| Formula | Space group | System | Method | Result |
|---|---|---|---|---|
| Ca2GaPbN | P21/m | - | r2SCAN | ρ 5.64 g/cm³; formation energy with respect to competing phases 28 meV per atom; cohesive energy (E_coh) 3.68 eV atom⁻¹; total DOS at the Fermi energy 0.18 per eV per atom |
| C2SO4F4(111) surface | No. 14 | - | r²SCAN+rVV10 | surface energy γ 0.12 J/m^2 |
| YNb2O5N | P1 | (010) surface | r2SCAN | surface energy γ 1.14 J/m^2 |
| Pt5ZnSi | No. 123 | - | r2SCAN | ΔHf -0.52 eV atom⁻¹ |
| Ta8Sn(01-12) surface | No. 148 | - | r2SCAN | work function φ 3.94 eV |
| Hf4Zr2C5 | No. 12 | - | r2SCAN | calculated Eg 0.00 eV |
| Sc2Mg4C | No. 166 | - | r2SCAN | shear modulus of elasticity 20 GPa; modulus of elasticity 53 GPa |
| IrGe4 | No. 152 | - | r2SCAN | shear modulus of elasticity 69 GPa; modulus of elasticity 175 GPa |